Simulation summary

Task: estimate the HSE06 result for MoWRh6 (space group P-6m2).
Answer: volume 14 Å³ per atom

Q: What does r2SCAN give for C₃N₆Sc₂ (space group C2/m)?
A: The hole mass (harmonic mean over directions) is 1.208 m_e.

As measured, BAs (zincblende, F-43m) has a band gap of 1.82 eV.
Task: estimate the HSE06 result for wurtzite boron arsenide (space group P6₃mc).
Answer: calculated band gap 1.8 eV

Q: What does r2SCAN+D3(BJ) give for HgNa₂Te₂ (space group I4/mmm)?
A: The electron effective mass is 0.28 electron masses.

Task: estimate the PBEsol result for CuAlF4 (space group I-4).
Answer: density 2.230 g/cm³, mean distance to the nearest neighbour 1.753 Å, lattice constant a 5.048 Å, lattice constant c 9.731 Å and mean distance from the F site to its 2 nearest neighbours 1.877 Å

Task: estimate the WC result for MgAgAs-type AuScSn (4 GPa) (remark: doubtful: the gap is so narrow that the bands may be crossed or inverted).
Answer: calculated smallest direct gap 1.440 eV

Task: estimate the r2SCAN result for Au₄LiNi (space group P4/mmm) (remark: without LO-TO splitting).
Answer: highest zone-center phonon 371 cm⁻¹

Task: estimate the PBEsol result for MoP₃TaTi (space group R3).
Answer: density of states within about 0.2 eV of the Fermi level 0.163 states/eV per atom, shear modulus (Hill average) 130.4 GPa, Young's modulus (Hill average) 321.2 GPa, elastic constant C11 294.6 GPa, elastic constant C12 103.5 GPa and elastic constant C13 156.8 GPa

Q: What does LDA give for As₄SiSnZn₂ (space group I4̄2m)?
A: The elastic constant C44 is 51.47 GPa, the Poisson's ratio (Hill average) is 0.267, the longitudinal speed of sound in a polycrystal is 4.846 km/s, the transverse speed of sound in a polycrystal is 2.732 km/s and the elastic Debye temperature is 320.7 K.

As measured, SrCO3 (strontianite, Pnma) has a bulk modulus of 58 GPa (isothermal, pressure derivative assumed 4, DAC compression).
Q: What does SevenNet-l3i5 (machine-learned potential) give for strontium carbonate (space group Ama2)?
A: The bulk modulus is 45 GPa.

Q: What does PBEsol give for ZnSnF6 (space group R-3) (+3% biaxial strain in the (0001) plane, other dimensions held)?
A: The static dielectric constant is 6.

Task: estimate the PBEsol result for O₆TaVZn (space group P1).
Answer: longest distance from Zn to its first shell of neighbours 1.998 Å

Q: What does PBEsol give for AgRbSe (space group P4/nmm)?
A: The highest zone-centre vibration of the computed cell is 141.9 cm⁻¹.

Task: estimate the DD-r2SCANH+SOC result for Al₃InPSb₃ (space group R3m) (uniaxial strain ∥ [112̄0]: -2%).
Answer: calculated smallest direct gap 0.905 eV

Q: What does PBEsol give for cadmium metastannate (space group R3c)?
A: The electron effective mass is 0.15 electron masses.

Q: What does r2SCAN give for Ag₂La₂SSe₅Sr₂ (space group C2/m)?
A: The mean distance from Se to its 2 nearest neighbours is 2.911 Å and the mean distance from S to its 2 nearest neighbours is 2.602 Å.